Simulation summary

Task: estimate the PET-OMat-S (machine-learned potential) result for MgPt2In [Pmm2].
Answer: lowest optical phonon at the zone centre (negative if imaginary) 17.92 cm⁻¹

Task: estimate the LDA result for PbCdBr2I2 [C2/m] (+1.12% shear strain between [010] and [001]).
Answer: lowest optical phonon at the zone centre (negative if imaginary) 32.57 cm⁻¹

Task: estimate the CHGNet 0.3.0 (machine-learned potential) result for A15 Cr3Ge ((111)-plane biaxial strain: -3%).
Answer: lowest optical phonon at the zone centre (negative if imaginary) 46.75 cm⁻¹

Task: estimate the r2SCAN+rVV10 result for clausthalite (PbSe) ((110) plane strained biaxially by +1%, remaining dimensions unchanged).
Answer: lowest optical phonon at the zone centre (negative if imaginary) 23.83 cm⁻¹

Task: estimate the r²SCAN result for Rb4AuI3 [Cmmm] (6 GPa).
Answer: lowest optical phonon at the zone centre (negative if imaginary) -29.43 cm⁻¹, mean electronic relative permittivity 3.450 and long-wavelength refractive index (mean over directions) 1.857

Task: estimate the GGA-PBEsol result for alpha-Zn2V2O7 (uniaxial [001] strain of -1%).
Answer: lowest optical phonon at the zone centre (negative if imaginary) 71.22 cm⁻¹, mean electronic relative permittivity 4.482 and long-wavelength refractive index (mean over directions) 2.117

Q: What does HSE give for Y2In2BN5 [R-3m]?
A: The lowest optical phonon at the zone centre (negative if imaginary) is -547.1 cm⁻¹.

Q: What does r²SCAN give for Na2CaSnCl6 [R3]?
A: The lowest optical phonon at the zone centre (negative if imaginary) is 71.11 cm⁻¹.

Task: estimate the GGA-PBEsol result for Ga5P4Sb [R3m] (3 GPa).
Answer: lowest optical phonon at the zone centre (negative if imaginary) 37.24 cm⁻¹

Task: estimate the GGA-PBEsol result for Pb4Zr3O10 [I4/mmm].
Answer: lowest optical phonon at the zone centre (negative if imaginary) -121.0 cm⁻¹, mean electronic relative permittivity 7.127, long-wavelength refractive index (mean over directions) 2.670 and birefringence (extraordinary less ordinary index) 0.010

Q: What does GGA-PBEsol give for Ag4RhNi [I422]?
A: The lowest optical phonon at the zone centre (negative if imaginary) is 65.05 cm⁻¹.

Task: estimate the PET-OMat-S (machine-learned potential) result for HfNi2Si2 [I4/mmm].
Answer: lowest optical phonon at the zone centre (negative if imaginary) 132.2 cm⁻¹

Task: estimate the GGA-PBEsol result for Zr3Sc3Ru2Pd4 [I4/mmm] (+1.6% biaxial strain in the (110) plane, other dimensions held).
Answer: lowest optical phonon at the zone centre (negative if imaginary) 66.95 cm⁻¹

Task: estimate the r²SCAN result for 2H-ScCuO2.
Answer: lowest optical phonon at the zone centre (negative if imaginary) 48.86 cm⁻¹

Task: estimate the GFN1-xTB (tight binding) result for epsilon-TiO ((10-10)-plane biaxial strain: -2.4%).
Answer: lowest optical phonon at the zone centre (negative if imaginary) 163.6 cm⁻¹

Task: estimate the PET-OMAD-S (machine-learned potential) result for AlB4N5 [I-4m2].
Answer: lowest optical phonon at the zone centre (negative if imaginary) 211.6 cm⁻¹